First-principles data

vdW-DF-cx run on Li5InO4 (C2/m) finished: mean atomic volume = 10.9 Å^3/atom
PET-OMat-S (machine-learned potential) run on MoNi3 (Pmmm) finished: lowest Γ-point phonon frequency excluding acoustic modes (imaginary reported as negative) = 108.4 cm^-1
PET-MAD-S 1.6 (machine-learned potential) run on AlLaO6W (P312) finished: stiffness matrix element C44 = 60.77 GPa, Poisson's ratio (Hill) = 0.313, speed of sound (longitudinal, polycrystalline) = 6.048 km/s, shear sound speed (polycrystalline) = 3.156 km/s, θD from elastic constants = 449.9 K
r2SCAN meta-GGA run on antifluorite Mg2Si, -1% biaxial strain parallel to (001) finished: lowest Γ-point phonon frequency excluding acoustic modes (imaginary reported as negative) = 263.4 cm^-1
PBEsol+SOC run on Al2CaGe2 (P-3m1) finished: computed band gap = 0.00 eV
HSE06 hybrid DFT run on Mg2CdZnSe4 (Pmm2) finished: computed band gap = 2.62 eV
HISS run on MnTe4Ti (P-3m1), at 0.5 GPa finished: computed band gap = 0.00 eV
HSE06 hybrid DFT run on CLaN2O2Sc (P3m1) finished: formation energy per atom = -2.14 eV atom⁻¹
HSE06 hybrid DFT run on AsTa (I41md) finished: mean atomic volume = 17.2 Å^3/atom
PET-OMAD-S (machine-learned potential) run on Bi2K4Zn (R-3m) finished: stiffness matrix element C44 = 3.35 GPa, largest normal-mode wavenumber at the simulation cell's Brillouin-zone center = 254.7 cm^-1, Poisson's ratio (Hill) = 0.288, speed of sound (longitudinal, polycrystalline) = 2.341 km/s, shear sound speed (polycrystalline) = 1.276 km/s, θD from elastic constants = 120.7 K
HSE06 hybrid DFT run on AlB4Mo (P6/mmm), uniaxial strain ε = -2.4% along [1-100] (remark: without LO-TO splitting) finished: highest optical phonon frequency at Γ = 968 cm^-1
mBJ run on BaCdCl2O2Pb (Cm) finished: hole effective mass mh* harmonically averaged over directions = 2.646 m_0